TPSS run on CsTl2NbSe4 [I-42m] finished: calculated E_gap = 2.2 eV
r²SCAN+rVV10 run on Ni2GeO6 [C2/m] finished: calculated E_gap = 1.5 eV
evGW@r²SCAN run on CaSbO2Cl [P21/m], -2% biaxial strain in the (001) plane finished: calculated E_gap = 5.5 eV
HSE06 run on Fe2NiSi (iron nickel silicide) [Imm2] finished: calculated E_gap = 0.0 eV
GW (G0W0 from PBE) run on B3 zinc monoxide finished: calculated E_gap = 1.8 eV; vs experiment: band gap 3.27 eV (zinc blende)
DD-r²SCANH run on BaZnO2 (barium zinc oxide) [Cmcm] finished: calculated E_gap = 4.9 eV
evGW0@r²SCAN run on K2NaH2F [Cm], biaxial ε∥ = -2.4%, (001) plane finished: calculated E_gap = 6.7 eV
HSE12s run on Ag2MgZnAs2 (silver magnesium zinc arsenide) [P-4m2] finished: calculated E_gap = 0.0 eV
HSE06 run on B3N2As [R32], at the lattice parameters of B3N2P finished: calculated E_gap = 2.0 eV
HSE06 run on Hf2ZrCo3Ni3Ga3 [Imm2] finished: calculated E_gap = 0.0 eV
HSE06 run on In2S3 [C2/m] finished: calculated E_gap = 1.8 eV; vs experiment: In2S3 (I41/amd): band gap 2.1 eV
HSE06 run on Pb4SnSSe4 [R3m] finished: calculated E_gap = 0.5 eV
HSE06 run on Y2In3Ga3Sb8 (yttrium indium gallium antimonide) [P3m1] finished: calculated E_gap = 0.2 eV
HSEsol run on Zr-Ru-Al compound Zr5RuAl4 [P4/mmm] finished: calculated E_gap = 0.0 eV
HISS run on SrPtAl2Si (strontium platinum aluminum silicide) [I4mm] finished: calculated E_gap = 0.0 eV
GLLB-SC run on Ga2SiTe [I-42d], [001] axis strained uniaxially by -1% finished: calculated E_gap = 1.5 eV